gaseous Se(SiMe3)Cl, name: chloro(trimethylsilyl)selenium by binary-encounter-Bethe (BEB) theory on Hartree-Fock orbitals with an ωB97M-V threshold (remark: not checked against measurements) → peak electron-impact TICS 18.9 Å², peak position of the electron-impact ionization cross section 68 eV
gaseous RhF6, name: rhodium hexafluoride by binary-encounter-Bethe (BEB) theory on Hartree-Fock orbitals with an ωB97M-V threshold (remark: not checked against measurements; its ionization threshold is unsure; Hartree-Fock's electronic state may differ from DFT's) → peak electron-impact TICS 9.04 Å², peak position of the electron-impact ionization cross section 130 eV
gaseous SbH2Et, name: ethyldihydridoantimony by binary-encounter-Bethe (BEB) theory on Hartree-Fock orbitals with an ωB97M-V threshold (remark: not checked against measurements) → peak electron-impact TICS 11.1 Å², peak position of the electron-impact ionization cross section 63 eV
gaseous SiH2Br, name: bromosilyl radical by binary-encounter-Bethe (BEB) theory on Hartree-Fock orbitals with an ωB97M-V threshold (remark: not checked against measurements) → peak electron-impact TICS 8.21 Å², peak position of the electron-impact ionization cross section 59 eV
gaseous Pd(hfac), name: (hexafluoroacetylacetonato)palladium by binary-encounter-Bethe (BEB) theory on Hartree-Fock orbitals with an ωB97M-V threshold (remark: not checked against measurements; its ionization threshold is unsure; Hartree-Fock's electronic state may differ from DFT's) → peak electron-impact TICS 20.1 Å², peak position of the electron-impact ionization cross section 108 eV
gaseous PtF2, name: platinum difluoride by binary-encounter-Bethe (BEB) theory on Hartree-Fock orbitals with an ωB97M-V threshold (remark: not checked against measurements; Hartree-Fock's electronic state may differ from DFT's) → peak electron-impact TICS 6.42 Å², peak position of the electron-impact ionization cross section 106 eV
gaseous Hf(SH), name: (sulfanyl)hafnium by binary-encounter-Bethe (BEB) theory on Hartree-Fock orbitals with an ωB97M-V threshold (remark: not checked against measurements; its ionization threshold is unsure; Hartree-Fock's electronic state may differ from DFT's) → peak electron-impact TICS 10.3 Å², peak position of the electron-impact ionization cross section 52 eV
gaseous Ta(NtBu)H2, name: (tert-butylimido)dihydridotantalum by binary-encounter-Bethe (BEB) theory on Hartree-Fock orbitals with an ωB97M-V threshold (remark: not checked against measurements; Hartree-Fock's electronic state may differ from DFT's) → peak electron-impact TICS 18.5 Å², peak position of the electron-impact ionization cross section 72 eV
gaseous HfH2Cl2, name: dichlorodihydridohafnium by binary-encounter-Bethe (BEB) theory on Hartree-Fock orbitals with an ωB97M-V threshold (remark: not checked against measurements; Hartree-Fock's electronic state may differ from DFT's) → peak electron-impact TICS 10.8 Å², peak position of the electron-impact ionization cross section 69 eV
gaseous YMe2, name: dimethylyttrium by binary-encounter-Bethe (BEB) theory on Hartree-Fock orbitals with an ωB97M-V threshold (remark: not checked against measurements; Hartree-Fock's electronic state may differ from DFT's) → peak electron-impact TICS 12.1 Å², peak position of the electron-impact ionization cross section 60 eV
gaseous HfF2(NMe2), name: (dimethylamido)difluorohafnium by binary-encounter-Bethe (BEB) theory on Hartree-Fock orbitals with an ωB97M-V threshold (remark: not checked against measurements; Hartree-Fock's electronic state may differ from DFT's) → peak electron-impact TICS 13.1 Å², peak position of the electron-impact ionization cross section 86 eV
gaseous TiCp(NH2)3, name: triamido(cyclopentadienyl)titanium by binary-encounter-Bethe (BEB) theory on Hartree-Fock orbitals with an ωB97M-V threshold (remark: not checked against measurements; Hartree-Fock's electronic state may differ from DFT's) → peak electron-impact TICS 22.0 Å², peak position of the electron-impact ionization cross section 76 eV
gaseous SeOF3, name: trifluorooxoselenium by binary-encounter-Bethe (BEB) theory on Hartree-Fock orbitals with an ωB97M-V threshold (remark: not checked against measurements) → peak electron-impact TICS 6.63 Å², peak position of the electron-impact ionization cross section 115 eV
gaseous HfCpMe2, name: (cyclopentadienyl)dimethylhafnium by binary-encounter-Bethe (BEB) theory on Hartree-Fock orbitals with an ωB97M-V threshold (remark: not checked against measurements; Hartree-Fock's electronic state may differ from DFT's) → peak electron-impact TICS 21.9 Å², peak position of the electron-impact ionization cross section 70 eV
gaseous RhCp(thf), name: (cyclopentadienyl)(tetrahydrofuran)rhodium by binary-encounter-Bethe (BEB) theory on Hartree-Fock orbitals with an ωB97M-V threshold (remark: not checked against measurements; Hartree-Fock's electronic state may differ from DFT's) → peak electron-impact TICS 28.9 Å², peak position of the electron-impact ionization cross section 76 eV
gaseous WOF4(AsH3), name: (arsine)tetrafluorooxotungsten by binary-encounter-Bethe (BEB) theory on Hartree-Fock orbitals with an ωB97M-V threshold (remark: not checked against measurements; Hartree-Fock's electronic state may differ from DFT's) → peak electron-impact TICS 12.2 Å², peak position of the electron-impact ionization cross section 101 eV
gaseous Ir(C5Me5)(C2H4)2, name: bis(ethylene)(pentamethylcyclopentadienyl)iridium by binary-encounter-Bethe (BEB) theory on Hartree-Fock orbitals with an ωB97M-V threshold (remark: not checked against measurements; Hartree-Fock's electronic state may differ from DFT's) → peak electron-impact TICS 40.3 Å², peak position of the electron-impact ionization cross section 74 eV
gaseous ZnEt(iBu), name: ethyl(isobutyl)zinc by binary-encounter-Bethe (BEB) theory on Hartree-Fock orbitals with an ωB97M-V threshold (remark: not checked against measurements) → peak electron-impact TICS 19.2 Å², peak position of the electron-impact ionization cross section 76 eV
gaseous SO2, name: sulfur dioxide by binary-encounter-Bethe (BEB) theory on Hartree-Fock orbitals with an ωB97M-V threshold (remark: not checked against measurements) → peak electron-impact TICS 4.96 Å², peak position of the electron-impact ionization cross section 96 eV
gaseous Ta(NEt)Cl3, name: trichloro(ethylimido)tantalum by binary-encounter-Bethe (BEB) theory on Hartree-Fock orbitals with an ωB97M-V threshold (remark: not checked against measurements; Hartree-Fock's electronic state may differ from DFT's) → peak electron-impact TICS 19.9 Å², peak position of the electron-impact ionization cross section 74 eV
gaseous InH3(NHMe2), name: (dimethylamine)trihydridoindium by binary-encounter-Bethe (BEB) theory on Hartree-Fock orbitals with an ωB97M-V threshold (remark: not checked against measurements) → peak electron-impact TICS 13.2 Å², peak position of the electron-impact ionization cross section 74 eV
gaseous SeHBr, name: bromohydridoselenium by binary-encounter-Bethe (BEB) theory on Hartree-Fock orbitals with an ωB97M-V threshold (remark: not checked against measurements) → peak electron-impact TICS 8.61 Å², peak position of the electron-impact ionization cross section 60 eV
gaseous CrO2Cl2, name: dichlorodioxochromium by binary-encounter-Bethe (BEB) theory on Hartree-Fock orbitals with an ωB97M-V threshold (remark: not checked against measurements; its ionization threshold is unsure; Hartree-Fock's electronic state may differ from DFT's) → peak electron-impact TICS 10.5 Å², peak position of the electron-impact ionization cross section 88 eV
gaseous Hf(tBu)Cl3, name: (tert-butyl)trichlorohafnium by binary-encounter-Bethe (BEB) theory on Hartree-Fock orbitals with an ωB97M-V threshold (remark: not checked against measurements; Hartree-Fock's electronic state may differ from DFT's) → peak electron-impact TICS 22.9 Å², peak position of the electron-impact ionization cross section 74 eV
gaseous SbCl2Br, name: bromodichloroantimony by binary-encounter-Bethe (BEB) theory on Hartree-Fock orbitals with an ωB97M-V threshold (remark: not checked against measurements) → peak electron-impact TICS 13.8 Å², peak position of the electron-impact ionization cross section 65 eV
gaseous InMeI, name: iodo(methyl)indium by binary-encounter-Bethe (BEB) theory on Hartree-Fock orbitals with an ωB97M-V threshold (remark: not checked against measurements) → peak electron-impact TICS 12.7 Å², peak position of the electron-impact ionization cross section 60 eV
gaseous AlMe(NH3), name: ammine(methyl)aluminium by binary-encounter-Bethe (BEB) theory on Hartree-Fock orbitals with an ωB97M-V threshold (remark: not checked against measurements) → peak electron-impact TICS 10.7 Å², peak position of the electron-impact ionization cross section 57 eV
gaseous GaMe2(CH2tBu), name: dimethyl(neopentyl)gallium by binary-encounter-Bethe (BEB) theory on Hartree-Fock orbitals with an ωB97M-V threshold (remark: not checked against measurements) → peak electron-impact TICS 22.3 Å², peak position of the electron-impact ionization cross section 74 eV
gaseous IrF3, name: iridium trifluoride by binary-encounter-Bethe (BEB) theory on Hartree-Fock orbitals with an ωB97M-V threshold (remark: not checked against measurements; Hartree-Fock's electronic state may differ from DFT's) → peak electron-impact TICS 7.19 Å², peak position of the electron-impact ionization cross section 112 eV
gaseous tfac, name: the neutral radical of the trifluoroacetylacetonato ligand by binary-encounter-Bethe (BEB) theory on Hartree-Fock orbitals with an ωB97M-V threshold → peak electron-impact TICS 13.5 Å²
gaseous As(SiH3), name: (silyl)arsenic by binary-encounter-Bethe (BEB) theory on Hartree-Fock orbitals with an ωB97M-V threshold (remark: not checked against measurements) → peak electron-impact TICS 8.89 Å², peak position of the electron-impact ionization cross section 54 eV
gaseous MoF2(OH), name: difluoro(hydroxo)molybdenum by binary-encounter-Bethe (BEB) theory on Hartree-Fock orbitals with an ωB97M-V threshold (remark: not checked against measurements; Hartree-Fock's electronic state may differ from DFT's) → peak electron-impact TICS 7.67 Å², peak position of the electron-impact ionization cross section 104 eV